DFT results

[DFT (PBEsol)] single nickel adatom at a close-packed step of Rh(100): distance to the nearest Rh atom at the step's foot = 2.42 Å, Bader partial charge at the base of the step = 0.16 e, magnitude of the Hirshfeld spin moment at the step's foot = 0.34 μ_B